| Crystal | Space group | System | Method | Remark | Result | measured |
|---|---|---|---|---|---|---|
| HgZnSTe | I212121 | -0.75% uniaxial strain along [001] | LDA | - | elastic strain energy 0.171 meV/atom; uniaxial stress σ (positive in tension) -0.264 GPa | - |
| V3Al4 | Immm | - | r2SCAN | - | volume per atom 14.3 A^3/atom | - |
| Ca4ZnCuO6 | C2/m | - | PBEsol | - | minimum optical phonon frequency ω_min at the Γ point (imaginary modes negative) 39.04 1/cm | - |
| ordered W0.5Mo0.5Pt | Cmmm | - | PBEsol | - | VRH Poisson's ratio 0.280; polycrystalline longitudinal elastic wave velocity vl 5.346 km/s; transverse elastic wave velocity in the polycrystal 2.954 km/s; Debye temperature derived from elastic moduli 397.4 K | - |
| TiNi2 | Cmcm | -1% uniaxial strain along [010] | PBEsol | doubtful: the average over energy may be far from the value at the Fermi level itself, and can even change the other way | density of states within about 0.2 eV of the Fermi energy 0.896 states/eV per atom | - |
| Fe3O4 | Fd-3m | - | PBEsol+SOC | doubtful: the run may have ended in a false, metastable or unconverged electronic or spin state | density of states within about 0.4 eV of the Fermi energy 0.866 states/eV per atom; highest spin moment of any atom 3.353 Bohr magnetons | ordered moment = 3.82 μB (for Fe, A site, polarized neutron diffraction) |
| ordered InP0.8Sb0.2 | Cm | - | HSE06 | - | density 4.980 g/cm3; average nearest-neighbor distance 2.580 Å; unit cell dimension a 14.12 Å; unit-cell parameter b 4.259 Å; cell parameter along the c axis 10.44 Å; lattice parameter β (conventional cell) 119.5 degrees | - |
| LuScSe2 | P4/mmm | - | PBEsol | - | formation energy from the elements -1.65 eV atom⁻¹ | - |
| YNiB2 | Amm2 | P = 4 GPa | HISS | - | calculated band gap 0.00 eV | - |
| SrW2O6 | C2/m | - | rMS-RPBEl | doubtful: it includes the strain energy of another functional's geometry | formation energy from the elements -2.14 eV atom⁻¹ | - |
| SrSc2S4 | I422 | on the lattice of SrAl2S4 | r2SCAN+D3(BJ)-ATM | without LO-TO splitting | ω_max(Γ) 475 1/cm | - |
| CaInGeH | P3m1 | - | HISS | - | average electron effective mass 0.28 m_0 | - |